DFT results

At the transition-state theory on HSE06-D3(BJ)//r2SCAN+rVV10 level, the reaction [C6H7N]* + HfCl4 → [C6H7N]·HfCl4* at a full inhibitor layer of aniline (bound by aniline → C6H6N* + H*; 1.7 per nm²) on adsorbate-free amorphous HfO<sub>2</sub> (supercell area 1.19 nm², p<sub>gas</sub> = 10 Pa) (remark: not checked against measurements; an unconfirmed saddle; one patch of a glass that a learned potential made; the product can fall back, so it assumes a further step that takes 1 s; with estimated vibrations) shows a log10 of the net rate per site in s⁻¹, ignoring competing reactions (150 °C) of -9.6, a log10 of the net rate per site in s⁻¹, ignoring competing reactions (250 °C) of -7.8 and a log10 of the net rate per site in s⁻¹, ignoring competing reactions (350 °C) of -6.5. According to transition-state theory on optB88-vdW//r2SCAN+rVV10, the reaction C11H26NSi* + H2O → C11H27NOSi + H* at a full inhibitor layer of (dimethylamino)dimethyl(octyl)silane (bound by SiMe2(nOct)(NMe2) → SiC11H26N* + CH3*; 1.3 per nm²) on bare tungsten(110) (supercell area 1.48 nm², p<sub>gas</sub> = 10 Pa) (remark: r2SCAN+rVV10 missed its lab check on layers' densities and losses; crowded by its periodic images; the adsorbed and transition states count from slightly different forms of the surface; the loss may only thin the layer; the reference surface relaxed to a lower form) has a log10 of the net rate per site in s⁻¹, ignoring competing reactions (150 °C) of -11.8, a log10 of the net rate per site in s⁻¹, ignoring competing reactions (250 °C) of -9.3, a log10 of the net rate per site in s⁻¹, ignoring competing reactions (350 °C) of -7.6 and a log10 of the net rate per site in s⁻¹, ignoring competing reactions (450 °C) of -6.4. At the transition-state theory on optB88-vdW//r2SCAN+rVV10 level, the reaction O-H* + Ru(EtCp)2 → O-Ru(EtCp)* + EtCpH (Ru(EtCp)2 = bis(ethylcyclopentadienyl)ruthenium) at a full inhibitor layer of (3-aminopropyl)triethoxysilane (bound by APTES + H* → SiC7H18NO2* + C2H6O; 0.7 per nm²) on methylated amorphous SiO<sub>2</sub> as a model for SiOCH, with 2.8 Si–CH<sub>3</sub> nm⁻² and 1.4 OH nm⁻² (supercell area 1.45 nm², p<sub>gas</sub> = 10 Pa) (remark: not checked against measurements; one patch of a glass that a learned potential made; the slab may have a lower form; with estimated vibrations) shows a log10 of the net rate per site in s⁻¹, ignoring competing reactions (150 °C) of -22.1, a log10 of the net rate per site in s⁻¹, ignoring competing reactions (250 °C) of -17.0 and a log10 of the net rate per site in s⁻¹, ignoring competing reactions (350 °C) of -13.7. At the transition-state theory on r2SCAN+rVV10 level, the reaction [C3H7O]* + Hf(NMe2)4 → NMe2* + [C3H7O]Hf(NMe2)3 (Hf(NMe2)4 = tetrakis(dimethylamido)hafnium) at a full inhibitor layer of isopropanol (bound by iPrOH → C3H7O* + ½ H2; 3.4 per nm²) on bare Cu(111) (1.48 nm² cell, gas at 10 Pa) (remark: not checked against measurements; from a constrained structure, not a true saddle; with estimated vibrations) shows a log10 of the net rate per site in s⁻¹, ignoring competing reactions (150 °C) of -8.6, a log10 of the net rate per site in s⁻¹, ignoring competing reactions (250 °C) of -8.0 and a log10 of the net rate per site in s⁻¹, ignoring competing reactions (350 °C) of -7.6. At the transition-state theory on optB88-vdW//r2SCAN+rVV10 level, the reaction [C8H18O3P]* + Ru(tmm)(CO)3 → [C8H18O3P]Ru(tmm)(CO)2* + CO (Ru(tmm)(CO)3 = tricarbonyl(trimethylenemethane)ruthenium) at a full inhibitor layer of octylphosphonic acid (bound by OctPO3H2 → PC8H18O3* + ½ H2; 5.0 per nm²), less one molecule per cell, on bare TiN(100) surface (supercell area 1.78 nm², p<sub>gas</sub> = 10 Pa) (remark: not checked against measurements; from a constrained structure, not a true saddle; its electronic state is in doubt; the final products' energy is unknown; with estimated vibrations) shows a log10 of the net rate per site in s⁻¹, ignoring competing reactions (150 °C) of -41.4, a log10 of the net rate per site in s⁻¹, ignoring competing reactions (250 °C) of -34.0 and a log10 of the net rate per site in s⁻¹, ignoring competing reactions (350 °C) of -28.9. According to transition-state theory on optB88-vdW//r2SCAN+rVV10, the reaction HfCl4 → HfCl3* + Cl* at a full inhibitor layer of (dimethylamino)dimethyl(3,3,3-trifluoropropyl)silane (bound by SiMe2(C2H4CF3)(NMe2) → SiC7H15NF3* + ½ H2; 1.9 per nm²), less one molecule per cell, on bare ruthenium(0001) (supercell area 1.57 nm², p<sub>gas</sub> = 10 Pa) (remark: not checked against measurements; an unconfirmed saddle; the inhibitors move aside, over an unknown barrier; the product can fall back, so it assumes a further step that takes 1 s; with estimated vibrations) has a log10 of the net rate per site in s⁻¹, ignoring competing reactions (150 °C) of -0.8, a log10 of the net rate per site in s⁻¹, ignoring competing reactions (250 °C) of -0.6 and a log10 of the net rate per site in s⁻¹, ignoring competing reactions (350 °C) of -0.4.